{"formula": "4H-SiC(0001) with bilayer-height steps and H termination away from the reaction site", "case": "reaction GeH4(g) → GeH3* + H* (dissociative adsorption; GeH3 goes to the C atom and H to the Si atom) at an atom of a step's edge and the lower terrace's nearest (bare C and bare Si), 2.62 nm² cell", "xc": "r2SCAN+rVV10", "d_Ge-C (new bond, final state) [Å]": 2.01, "d_H-Si (new bond, final state) [Å]": 1.48}